B3LYP-D4/C-PCM predicts that the intermediate (INT) along the aqueous-phase pathway for Ta–O bond breaking by F⁻ in the TaO(OH)2-OTaO(OH)2 cluster model of Ta2O5 (1 further explicit water, etchant at 1 mol/L, a path on which the metal first binds the new group; at this point: with the bond whole and a new group other than water on the metal) has a Ta–O distance to the leaving group of 1.948 Å, a new Ta–F bond length of 1.980 Å and a ∠(new ligand–central atom–leaving group) of 155 °.